WPd6Ag [P4/mmm] was studied in r²SCAN, where its Re εr at 633 nm wavelength equals -5.9 and its optical dielectric constant (imaginary part, 633 nm) equals 42.

Within r²SCAN, Ta2V3B2 [C2/m] is found to have a Re εr at 633 nm wavelength of 4.9 and an optical dielectric constant (imaginary part, 633 nm) of 23.

Within r²SCAN, Sc2NiSe [Cmcm] is found to have a Re εr at 633 nm wavelength of 3.5 and an optical dielectric constant (imaginary part, 633 nm) of 11.

Within r²SCAN, SrLaPt8B2 [P6/mmm] is found to have a Re εr at 633 nm wavelength of -2.3 and an optical dielectric constant (imaginary part, 633 nm) of 22.

CaNiO3 [R-3c] was studied in r²SCAN+U, where its Re εr at 633 nm wavelength equals 2.4 and its optical dielectric constant (imaginary part, 633 nm) equals 8.3.

Within r²SCAN, Rh4Zn5Ge [C2/m] is found to have a Re εr at 633 nm wavelength of -1.6 and an optical dielectric constant (imaginary part, 633 nm) of 18.

Hf2TaSe6 [C2/m] was studied in r²SCAN+rVV10, where its Re εr at 633 nm wavelength equals 7.6 and its optical dielectric constant (imaginary part, 633 nm) equals 15.

YPt5Sb [P4/mmm] was studied in r²SCAN, where its Re εr at 633 nm wavelength equals 4.3 and its optical dielectric constant (imaginary part, 633 nm) equals 38.

Within r²SCAN, TaPdPtCu [I-4m2] is found to have a Re εr at 633 nm wavelength of 13 and an optical dielectric constant (imaginary part, 633 nm) of 20.

Hf4Ir3Pd [Pm] was studied in r²SCAN, where its Re εr at 633 nm wavelength equals 7.0 and its optical dielectric constant (imaginary part, 633 nm) equals 15.

Within r²SCAN, Y6Ag5Sb [Immm] is found to have a Re εr at 633 nm wavelength of -2.4 and an optical dielectric constant (imaginary part, 633 nm) of 12.

delta-zirconium dihydride was studied in r²SCAN, where its Re εr at 633 nm wavelength equals -1.6 and its optical dielectric constant (imaginary part, 633 nm) equals 19.